DFT results

HSE06 gives O_i near the SiO2/Si3N4 interface (3.0 Å into the amorphous SiO2 from interface 1, bonded to 2 Si at charge 0, bonded to 2 Si at charge -2, Fermi level at the VBM of amorphous Si3N4, against O2 molecules) (remark: one site in one model; not converged with the cell's size; not checked against measurements) a formation energy (q = -2) of 4.40 eV.
r2SCAN predicts that interstitial O near the Al2O3/In0.5Ga0.5As(001) interface, the In0.5Ga0.5As being As-terminated (3.1 Å into the In0.5Ga0.5As from interface 1, the upper As-terminated (001) face of In0.5Ga0.5As against Al2O3, bonded to 1 As + 1 Ga at charge 0, bonded to 1 Al + 1 Ga at charge -2, Fermi level at the VBM of In0.5Ga0.5As, against O2 molecules) (remark: one site in one model; not checked against measurements) has a formation energy (q = 0) of -1.52 eV.
RPBE//rev-vdW-DF2 gives CH2CHCH2-precovered Ru(0001) (2.9 CH2CHCH2 per nm²) with adsorbed COOH (in-plane cell area 1.02 nm²) (remark: the same calculation in rev-vdW-DF2 missed its lab check on clean surfaces) a formation energy relative to H2O(g), CH4(g) and H2(g) of 2.28 eV and a change in E_ads with respect to the pristine surface (positive = less strongly bound) of 0.40 eV.
r2SCAN predicts that an O vacancy defect near the interface of an amorphous SiO2 film with a β-Ga2O3(010) substrate (3.7 Å into the β-Ga2O3 from interface 1, at a site bonded to 3 Ga, Fermi level at the VBM of β-Ga2O3, against O2 molecules) (remark: one site in one model; not checked against measurements) has a formation energy (q = +2) of 0.59 eV, a formation energy (q = +1) of 2.91 eV and a formation energy (q = 0) of 4.85 eV.
rev-vdW-DF2 predicts that Ru(Me-amd)(CO) adsorbed on Al/Ru-terminated RuAl(110) (Me-amd: N,N'-dimethylacetamidinate) (remark: this method missed its lab check) has an E_form (ref. Ru(s), CH4(g), NH3(g), H2O(g), H2(g)) of 4.79 eV.
HSE06 predicts that interstitial carbon close to the interface of nitridated SiO2 on the polar faces of 4H-SiC (0.6 Å into the amorphous SiO2 from interface 2, the C face, (000-1), of 4H-SiC against nitrided SiO2, bonded to 2 C at charge +2, bonded to 1 C + 3 Si at charge -2, Fermi level at the VBM of 4H-SiC, against graphite) (remark: one site in one model; includes a wider rearrangement of the stack; its depth differs with its charge; not checked against measurements) has a formation energy (q = +2) of 1.05 eV and a formation energy (q = -1) of 4.94 eV.
HISS gives an As vacancy near the Al2O3/In-terminated InAs(001) interface (5.1 Å into the InAs from interface 1, the upper cation-terminated (001) face of InAs against Al2O3, at a site bonded to 4 In, Fermi level at the VBM of InAs, against grey As) (remark: one site in one model; not checked against measurements) a formation energy (q = +1) of 2.54 eV, a formation energy (q = 0) of 3.49 eV, a formation energy (q = -1) of 4.26 eV and a formation energy (q = -2) of 5.63 eV.
optB88-vdW//rev-vdW-DF2 gives Al(CH3)2 adsorbed on Al/Rh-terminated RhAl(110) precovered with 5.9 Cl per nm² (1.01 nm² cell) (remark: the same calculation in rev-vdW-DF2 missed its lab check on clean surfaces) a formation energy with Al(s), CH4(g) and H2(g) as reference states of -0.32 eV and a change in E_ads with respect to the pristine surface (positive = less strongly bound) of -0.13 eV.
r²SCAN+rVV10//rev-vdW-DF2 predicts that NH2NH on acac-precovered Rh(211) (1.7 acac/nm²) (1.78 nm² cell, acac: acetylacetonate) (remark: the same calculation in rev-vdW-DF2 missed its lab check on clean surfaces; the slab's lower magnetic state isn't used) has a formation energy relative to NH3(g) and H2(g) of 0.47 eV.
HISS predicts that Ga on Al's site near the interface of Al2O3 on GaN(0001) (3.1 Å into the amorphous Al2O3 from interface 2, the N face, (000-1), of GaN against Al2O3, at a site bonded to 4 O, Fermi level at the VBM of GaN, against α-Ga and fcc Al) (remark: one site in one model; a hybrid's energy for a metal is a doubtful reference; not checked against measurements) has a formation energy (q = 0) of 3.30 eV.
HSE06 predicts that interstitial Si near the interface of HfO2/SiO2 on Si(001) (2.6 Å into the amorphous SiO2 from interface 1, the upper (001) face of Si against SiO2, bonded to 2 O at charge +2, bonded to 1 O + 2 Si at charge -2, Fermi level at the VBM of Si, against Si) (remark: one site in one model; includes a wider rearrangement of the stack; the defect moves or rebonds away from this site; not converged with the cell's size; not checked against measurements) has a formation energy (q = -2) of 4.54 eV.
optB88-vdW//rev-vdW-DF2 predicts that SiH3SiH2SiH2 on Ni-terminated δ-Ni2Si(100) (b < a < c setting) with 2.9 PF3 nm⁻² preadsorbed (in-plane cell area 1.05 nm²) (remark: the same calculation in rev-vdW-DF2 missed its lab check on clean surfaces; the layer rearranges into a higher form than its reference, and a lower one may exist; an adsorbate has partly split) has a formation energy relative to SiH4(g) and H2(g) of -2.59 eV and a change in E_ads with respect to the pristine surface (positive = less strongly bound) of 0.70 eV.
rev-vdW-DF2 gives Al(EtCp)I adsorbed on Al-terminated Ni2Al3(10-11) (remark: this method missed its lab check; some starts fell apart, so it may be short-lived) a formation energy w.r.t. Al(s) + CH4(g) + HI(g) + H2(g) of 4.03 eV.
rev-vdW-DF2 predicts that atomic Ru adsorbed on Ru/Si-terminated CsCl-type RuSi(110) precovered with 14.4 Si per nm² (0.97 nm² cell) (remark: this method missed its lab check on clean surfaces) has a formation energy against Ru(s) of -0.45 eV and a change in E_ads with respect to the pristine surface (positive = less strongly bound) of -2.30 eV.
DD-PBE0 gives O interstitial in an amorphous In-Ga mixed oxide (In:Ga = 1:5 by moles of metal) (where, in charge state 0, a peroxide bond joins an O with 2.00 and 2.09 Å bonds to Ga and an O with 1.87 and 1.99 Å bonds to Ga, EF at the conduction band bottom, referenced to half the energy of O2) (remark: a learned potential made the glass; not checked against measurements, and a related check on crystals missed; one site in one model; includes a lasting rearrangement of the glass) a defect formation energy, q = 0 of 1.13 eV.
HSE06 predicts that interstitial H near the orthorhombic HfO2(100)/amorphous SiO2 interface (6.4 Å into the amorphous SiO2 from interface 1, bonded to 1 O at charge +1, bonded to 1 Si at charge -1, Fermi level at the VBM of orthorhombic HfO2, against H2 molecules) (remark: one site in one model; not checked against measurements) has a formation energy (q = +1) of -2.43 eV.
r²SCAN+rVV10//rev-vdW-DF2 predicts that CH2CH2OH adsorbed on Ir(111) precovered with 2.5 Me-amd per nm² (1.61 nm² cell, Me-amd: N,N'-dimethylacetamidinate) (remark: the same calculation in rev-vdW-DF2 missed its lab check on clean surfaces) has a formation energy relative to CH4(g), H2O(g) and H2(g) of 1.51 eV.
optB88-vdW//rev-vdW-DF2 predicts that Al(acac) adsorbed on Al/Cu-terminated θ-CuAl2(101) (acac: acetylacetonate) (remark: the same calculation in rev-vdW-DF2 missed its lab check) has a formation energy w.r.t. Al(s) + CH4(g) + H2O(g) + H2(g) of 2.96 eV.
HISS predicts that interstitial N2 in amorphous Ga-Zn-O (Ga:Zn = 1:1) (at a void-edge site hosting molecular N2 at q = 0, one N coordinated to Zn at 2.42 Å, the other not metal-coordinated, EF = EC, N2 gas reference) (remark: a learned potential made the glass; not checked against measurements; without dispersion; one site in one model) has a defect formation energy, q = 0 of 0.86 eV.
HISS predicts that O_i near the a-HfO2/a-InGaZn4O7 interface (on the a-InGaZn4O7 side, 1.0 Å from interface 2, bonds: 2 O at charge +2, 2 Hf and 1 Zn at charge -2, Fermi level at the valence band maximum of a-InGaZn4O7, chemical potential from O2 molecules) (remark: one site in one model; not converged with the cell's size; its depth differs with its charge; not checked against measurements) has a formation energy (q = -1) of 3.83 eV.
optB88-vdW//rev-vdW-DF2 gives CH2 on Al/Sc-terminated Al3Sc(111) with 8.6 preadsorbed CH3 per nm² (in-plane cell area 1.16 nm²) (remark: the same calculation in rev-vdW-DF2 missed its lab check on clean surfaces) a formation energy relative to CH4(g) and H2(g) of 1.14 eV and a change in E_ads with respect to the pristine surface (positive = less strongly bound) of 0.78 eV.
RPBE//rev-vdW-DF2 predicts that Hf(MeCp)2(NH2) adsorbed on Hf/N-terminated HfN(100) (remark: the same calculation in rev-vdW-DF2 missed its lab check) has a formation energy w.r.t. Hf(s) + CH4(g) + NH3(g) + H2(g) of 12.65 eV.
rev-vdW-DF2 gives CuCp adsorbed on Al/Cu-terminated η2-CuAl(001) (axes b < c < a) (remark: this method missed its lab check) a formation energy with Cu(s), CH4(g) and H2(g) as reference states of 5.27 eV.
r2SCAN gives fluorine incorporated in place of oxygen in an amorphous oxide of In, Ga and Zn in the atomic ratio 3:2:1 (fourfold-coordinated O site, originally 1.87 Å from Ga, 2.04 and 2.09 Å from two Zn, 2.10 Å from In, Fermi level at the bottom of the conduction band, ½F2 and ½O2 as references) (remark: a learned potential made the glass; not checked against measurements; one site in one model; includes a lasting rearrangement of the glass) a defect formation energy, q = +1 of -1.06 eV.
DD-PBE0 gives interstitial O in amorphous In-Ga-Zn oxide (In:Ga:Zn = 4:1:1) (at a site where it rests at charge 0 as a peroxide ion, with O bonded to Zn at 2.01 Å, In at 2.21 Å, In at 2.65 Å, and O bonded to In at 2.20 Å, In at 2.26 Å, Fermi level at the conduction band minimum, against ½O2) (remark: a learned potential made the glass; not checked against measurements, and a related check on crystals missed; one site in one model) a defect formation energy, q = -2 of -1.29 eV.
rev-vdW-DF2 gives SiH2Cl on Ni/Si-terminated NiSi(111) with 1.3 iPr-amd nm⁻² preadsorbed (1.54 nm² cell, iPr-amd: N,N'-diisopropylacetamidinate) (remark: this method missed its lab check on clean surfaces) a formation energy relative to SiH4(g), HCl(g) and H2(g) of -1.68 eV.
HSE06 gives an O vacancy near the HfO2/In-terminated InP(001) interface (2.1 Å into the amorphous HfO2 from interface 1, the upper cation-terminated (001) face of InP against HfO2, at a site bonded to 3 Hf, Fermi level at the VBM of InP, against O2 molecules) (remark: one site in one model; includes a wider rearrangement of the stack; not converged with the cell's size; a lower structure may be missing; not checked against measurements) a formation energy (q = +2) of -0.88 eV.
RPBE//rev-vdW-DF2 gives BH2_ads on platinum (111) (remark: the same calculation in rev-vdW-DF2 missed its lab check; some starts fell apart, so it may be short-lived) a formation energy relative to BH3(g) and H2(g) of -1.51 eV.
rev-vdW-DF2 predicts that SiHI2 on the Si-terminated (111) facet of TiSi2 (C54 structure) after preadsorption of 3.7 N(CH3)2 per nm² (in-plane cell area 1.36 nm²) (remark: this method missed its lab check on clean surfaces; the layer rearranges into a higher form than its reference, and a lower one may exist) has a formation energy relative to HI(g), SiH4(g) and H2(g) of -1.86 eV and a change in E_ads with respect to the pristine surface (positive = less strongly bound) of 0.62 eV.
rev-vdW-DF2 gives HCOO on acac-precovered Mo(321) (1.8 acac/nm²) (1.67 nm² cell, acac: acetylacetonate) (remark: this method missed its lab check on clean surfaces; the layer has a lower arrangement that the search missed) a formation energy relative to H2O(g), CH4(g) and H2(g) of -0.48 eV.
rev-vdW-DF2 predicts that Al(CH3)2 on Al/Co-terminated CoAl(110) with 3.3 preadsorbed PF3 per nm² (in-plane cell area 0.91 nm²) (remark: this method missed its lab check on clean surfaces; an adsorbed state may be short-lived) has a formation energy with Al(s), CH4(g) and H2(g) as reference states of -0.01 eV and a change in E_ads with respect to the pristine surface (positive = less strongly bound) of 0.05 eV.
r²SCAN+rVV10//rev-vdW-DF2 predicts that CH3C(O)CHC(CH2)O adsorbed on Si-terminated IrSi(011) (axes b < a < c) precovered with 2.5 OH per nm² (in-plane cell area 1.57 nm²) (remark: the same calculation in rev-vdW-DF2 missed its lab check on clean surfaces) has a formation energy relative to CH4(g), H2O(g) and H2(g) of 3.87 eV and a change in E_ads with respect to the pristine surface (positive = less strongly bound) of 0.13 eV.